{"compound": "aqueous [Co(C7H6N2)(H2O)5]²⁺", "system": "octahedral, quartet, ligand bound by 1 ring N, protonated at ring N; ligand, in any protonation state: benzimidazole", "method": "B3LYP-D4/C-PCM with 12 explicit outer waters", "mean bond length from Co to the ligand's ring N [Å]": 2.099, "mean bond length from Co to water [Å]": 2.151, "number of hydrogen bonds donated to the outer waters": 9, "number of hydrogen bonds accepted from the outer waters": 1}